Calculated properties

* low-density amorphous InGaZnO4 (5.53 g/cm³), H atom (neighbours Zn at 1.76 Å (which has 3 O), In at 1.82 Å (4 O); nearest O at 2.58 and 2.67 Å) at an O vacancy holding one H (charge +1; as H on metal; the missing O was bonded to 3 In and 1 Zn; nearest metals In at 1.8 Å, In at 2.5 Å, In at 2.8 Å, In at 2.9 Å and Zn at 3.0 Å): HSE06 on r2SCAN geometries (remark: such values missed their lab check, which had only other elements; a learned potential made the glass) C_Q(²H) 0.067 MHz, EFG asymmetry parameter η 0.26